First-principles data

clean (001) surface of GaAs in the c(4×4)α reconstruction, reaction In(CH3)3(g) → In(CH3)2* + CH3* (dissociative adsorption; In(CH3)2 goes to the As atom and CH3 to the Ga atom) at the two atoms of one dimer (bare Ga and bare As), central dimer of the block, 1.28 nm² surface cell
functional: r2SCAN+rVV10
product-state bond length of the newly formed In–As bond: 3.00 Å
product-state bond length of the newly formed C–Ga bond: 1.96 Å